First-principles data

CdI2-type zirconium diselenide by r2SCAN+D4 → density 5.29 g/cm³, energy relative to the most stable decomposition products -134 meV per atom [experimental value: density = 5.48 g/cm³ (hexagonal)]
cadmium gallium selenide (CdGa2Se4) (R-3m) by r2SCAN+D4 → density 5.38 g/cm³, energy relative to the most stable decomposition products 81 meV per atom [experimental value: CdGa2Se4 (defect chalcopyrite, I-4): density = 5.32 g/cm³]
Pb2SnI2Cl4 (R-3m) by r2SCAN+rVV10 → density 5.21 g/cm³, energy relative to the most stable decomposition products 62 meV per atom, atomization energy per atom 3.07 eV/atom
AgCu2Se2 (P-421m) by r2SCAN meta-GGA → density 6.89 g/cm³, energy relative to the most stable decomposition products 14 meV per atom, atomization energy per atom 3.30 eV/atom, electronic DOS g(E_F) 0.82 per eV per atom
gadolinium dihydride (GdH2) (Fm-3m) by r2SCAN meta-GGA → density 7.16 g/cm³, energy relative to the most stable decomposition products -22 meV per atom, atomization energy per atom 3.64 eV/atom, electronic DOS g(E_F) 0.23 per eV per atom [experimental value: density = 7.08 g/cm³]
Li2PdNbO2 (P-6m2) by r2SCAN meta-GGA → density 6.07 g/cm³, energy relative to the most stable decomposition products 89 meV per atom, atomization energy per atom 5.06 eV/atom, electronic DOS g(E_F) 0.10 per eV per atom
Na3IrH6 (P21/c) by r2SCAN meta-GGA → density 4.18 g/cm³, energy relative to the most stable decomposition products 24 meV per atom, atomization energy per atom 2.88 eV/atom
SrCu2O2 (I41/amd) by r2SCAN meta-GGA → density 5.61 g/cm³, energy relative to the most stable decomposition products 22 meV per atom, atomization energy per atom 4.58 eV/atom [experimental value: density = 5.51 g/cm³ (single crystal, direct density measurement)]
Pb3Te2I2 (C2/m) by r2SCAN+rVV10 → density 6.94 g/cm³, energy relative to the most stable decomposition products 27 meV per atom, atomization energy per atom 3.03 eV/atom
LaPt3 (Pm-3m) by r2SCAN+rVV10 → density 16.31 g/cm³, energy relative to the most stable decomposition products 130 meV per atom, atomization energy per atom 6.52 eV/atom, electronic DOS g(E_F) 0.58 per eV per atom
TlPb(CO3)F (P-6m2) by r2SCAN meta-GGA → density 6.81 g/cm³, energy relative to the most stable decomposition products 12 meV per atom, atomization energy per atom 4.73 eV/atom
Th3Pa2Sb4 (P63/mcm) by r2SCAN+rVV10 → density 10.94 g/cm³, energy relative to the most stable decomposition products 57 meV per atom, atomization energy per atom 5.72 eV/atom, electronic DOS g(E_F) 0.80 per eV per atom
CsInBr2Cl (I4/mmm) by r2SCAN+rVV10 → density 4.15 g/cm³, energy relative to the most stable decomposition products 25 meV per atom, atomization energy per atom 3.07 eV/atom
samarium orthoantimonate (SmSbO4) (P21/c) by r2SCAN meta-GGA → density 7.16 g/cm³, energy relative to the most stable decomposition products -65 meV per atom
La2RuCu (Fm-3m) by DFT (PBEsol) → density 8.32 g/cm³, electronic DOS g(E_F) 0.69 per eV per atom
HfAg (P4/nmm) by DFT (PBEsol) → density 12.63 g/cm³, electronic DOS g(E_F) 0.53 per eV per atom
Ac2Th2O6Te (Cmcm) by r2SCAN meta-GGA → density 8.94 g/cm³, energy relative to the most stable decomposition products 92 meV per atom, atomization energy per atom 7.17 eV/atom
half-Heusler HfCoSb by r2SCAN meta-GGA → density 10.93 g/cm³, energy relative to the most stable decomposition products -257 meV per atom, atomization energy per atom 5.25 eV/atom
NbRhSb (P63mc) by r2SCAN meta-GGA → density 9.83 g/cm³, energy relative to the most stable decomposition products 248 meV per atom, atomization energy per atom 5.14 eV/atom, electronic DOS g(E_F) 0.76 per eV per atom
Cu2GeS4 (P-3m1) by DFT (PBEsol) → density 4.43 g/cm³, electronic DOS g(E_F) 0.29 per eV per atom
AgMgF5 (C2/c) by r2SCAN meta-GGA → density 4.04 g/cm³, energy relative to the most stable decomposition products 19 meV per atom, atomization energy per atom 3.57 eV/atom
TiTaH3 (Pmm2) by DFT (PBEsol) → density 9.30 g/cm³, electronic DOS g(E_F) 0.17 per eV per atom
CsRb4SbTe (P4/mmm) by r2SCAN+rVV10 → density 3.71 g/cm³, energy relative to the most stable decomposition products 15 meV per atom, atomization energy per atom 2.16 eV/atom
P2S (P3121) by optB86b-vdW → density 2.23 g/cm³, energy relative to the most stable decomposition products 136 meV per atom
antimony trichloride (SbCl3) (P63/mmc) by r2SCAN+D4 → density 2.92 g/cm³, energy relative to the most stable decomposition products 184 meV per atom [experimental value: SbCl3 (Pnma): density = 3.14 g/cm³ (from unit cell)]
Ta3O6N (Cc) by r2SCAN meta-GGA → density 9.12 g/cm³, energy relative to the most stable decomposition products 53 meV per atom, atomization energy per atom 7.33 eV/atom
Ba3Co(CN)3 (R-3c) by r2SCAN meta-GGA → density 4.40 g/cm³, energy relative to the most stable decomposition products 88 meV per atom, atomization energy per atom 5.45 eV/atom
PbLaGaS4 (P21) by r2SCAN meta-GGA → density 4.89 g/cm³, energy relative to the most stable decomposition products 31 meV per atom, atomization energy per atom 4.43 eV/atom
pyrochlore Y2Ge2O7 (Fd-3m) by r2SCAN meta-GGA → density 5.93 g/cm³, energy relative to the most stable decomposition products -48 meV per atom, atomization energy per atom 6.12 eV/atom
CaPb4(PO4)3(OH) (P3) by r2SCAN meta-GGA → density 6.36 g/cm³, atomization energy per atom 5.04 eV/atom
Cs3Ca2Cl7 (I4/mmm) by r2SCAN+rVV10 → density 3.04 g/cm³, energy relative to the most stable decomposition products 2 meV per atom, atomization energy per atom 3.96 eV/atom
antimony selenobromide (SbSeBr) (F-43m) by r2SCAN+rVV10 → density 4.98 g/cm³, energy relative to the most stable decomposition products 43 meV per atom, atomization energy per atom 2.78 eV/atom [experimental value: SbSeBr (Pnma): density = 5.57 g/cm³ (298 K, X-ray)]